r2SCAN+rVV10 run on (100) surface of Si0.5Ge0.5 in the 2×1 reconstruction with one H at each end of every dimer, etch step (*Ge)2(*SiH)Ge• + SF6(g) → (*Ge)2(*SiH)GeF + SF5(g) (the dangling bond taking F from SF6), 1.22 nm² cell (remark: one random arrangement of the alloy) finished: Ge-F distance at the transition state (a bond that the reaction forms) = 2.33 Å, F-S distance at the transition state (a bond that the reaction breaks) = 1.78 Å, lower bound on the transition state's imaginary frequency = 429 cm-1